ZnTe [F-43m], Cd on Zn's site at the Zn core of the 30° Shockley partial, Burgers vector 1/6⟨112⟩, line along ⟨110⟩, glide plane (111), core structure: glide set, unreconstructed, one defect per 17.3 Å of line
functional: r²SCAN
distance from Cd to its nearest atom (at the core, charge 0): 2.80 Å
Löwdin charge of Cd (at the core, charge 0): 1.18 e
distance of its best site from the core's centre (charge 0): 4.2 Å
excess Voronoi volume of its best site in the clean core (charge 0): 4.2 %

Ti [P63/mmc, hexagonal], Ti-site Cd at the energy barrier top for 1/3[-12-10] shear on (10-10)
functional: r²SCAN
remark: this method probably overstates the magnetism
distance from Cd to its nearest atom (on the site nearest the fault plane): 2.771 Å
distance from Cd to its nearest atom (far from the fault): 2.902 Å